First-principles data

Crystal	Space group	Theory	Result
K2In2S3Te	No. 5	HSE	calculated E_g 2.79 eV
Sc4GaC2Bi	P-6m2	HSE	lowest zone-center optical phonon frequency (negative if imaginary) 52.74 1/cm
CoMoSe4	No. 13	r²SCAN	density of states within about 0.4 eV of the Fermi energy 0.535 states/eV per atom
Ni8AuCuSn2	No. 156	r²SCAN	density of states within about 0.4 eV of the Fermi energy 0.924 states/eV per atom